At the RPBE on rescaled PBEsol geometries level, adsorbed atomic S on the (111) surface of Cu (space group Fm-3m) (unreconstructed, with the B step (close-packed, with a triangular microfacet), on the vicinal (332) surface with terraces 11.7 Å wide, one S per 7.6 Å of step) (remark: not checked against measurements) shows a step-edge binding energy E_b (most favourable terrace site to most favourable step site, positive for attraction to the step) of 0.14 eV, a change in step energy per unit length on moving S from the terrace to the step of -17 meV/Å, a dilute-limit Boltzmann estimate of log10(best step site occupancy/best terrace site occupancy) at 25 °C of 2.3, a dilute-limit Boltzmann estimate of log10(best step site occupancy/best terrace site occupancy) at 200 °C of 1.5 and a dilute-limit Boltzmann estimate of log10(best step site occupancy/best terrace site occupancy) at 400 °C of 1.0.